Simulation summary

- low-density non-crystalline InGaZnO4 (mass density 4.75 g/cm³), O atom (neighbours Ga at 1.84 Å (which has 4 O), Zn at 1.98 Å (4 O), In at 2.11 Å (5 O); 3.14 Å from the defect) at an O vacancy (charge +2; the missing O was bonded to 2 In and 1 Ga; nearest metals In at 2.2 Å, Ga at 2.3 Å, Zn at 2.8 Å and In at 3.3 Å), spectral broadening 1 eV, measured ZnO peak used as the energy calibration standard: LAK with a full core hole on r²SCAN geometries (remark: such values missed their lab check; a learned potential made the glass; includes a lasting rearrangement of the glass) X-ray absorption onset E_onset at the O K edge (0.25 Mb criterion) 531.79 eV, intensity-weighted mean energy of the O K-edge absorption (528–548 eV) 538.23 eV, energy position of peak 1 of 3 in the O K-edge X-ray absorption near-edge structure 533.5 eV, O K-edge NEXAFS peak energy (2nd peak out of 3) 535.6 eV, O K-edge absorption peak energy (3rd of 3 peaks) 538.3 eV